When YAsSe in Pnma is calculated with r2SCAN, the mass density is 5.98 g/cc, the formation energy with respect to competing phases is -35 meV/atom, the cohesive energy is 4.83 eV per atom and the electronic density of states at the Fermi level N(E_F) is 0.00 per eV per atom.

When cubic KCdF3 in Pm-3m is calculated with r2SCAN, the mass density is 4.10 g/cc, the formation energy with respect to competing phases is 27 meV/atom and the cohesive energy is 3.59 eV per atom.

When LiMnGa2O5 in C2/m is calculated with r²SCAN+U, the maximum local magnetic moment is 3.32 μB, the saturation magnetic polarisation J_s is 0.00 T and the energy of the lowest non-ferromagnetic order relative to the ferromagnetic state is -36 meV per magnetic atom.

When BaCaCl₄ in C2/c is calculated with r²SCAN+rVV10, the mass density is 2.97 g/cc, the formation energy with respect to competing phases is 28 meV/atom and the cohesive energy is 4.51 eV per atom.

We ran r2SCAN on PbReO₃ in R3̄c and found that its net magnetization is 0.00 μB/atom.

When Na₃Co₂SbO₆ in C2/m is calculated with r²SCAN+U, the mass density is 5.05 g/cc and the formation energy with respect to competing phases is -50 meV/atom.

We ran r2SCAN on RbPtCrF6 in F-43m and found that its heat of formation is -2.35 eV per atom.

We ran r²SCAN+rVV10 on Na2Ba(CO3)2 in R-3 and found that its mass density is 3.38 g/cc, its formation energy with respect to competing phases is 56 meV/atom and its cohesive energy is 5.48 eV per atom.

When MoCr₂C₂N in R3̄m is calculated with PBE, the net magnetization is 0.00 μB/atom.

When Li₃ScS₃ in P6₃mc is calculated with r2SCAN, the mean atomic volume is 16.4 Å3/atom.

When BaRh₄Ge₂Sb in P4/mmm is calculated with r2SCAN, the mass density is 8.58 g/cc, the cohesive energy is 4.91 eV per atom and the electronic density of states at the Fermi level N(E_F) is 0.39 per eV per atom.

When KFePdF₆ in Pnma is calculated with r²SCAN linear response, Monte Carlo, the T_N (linear response) is 603 K.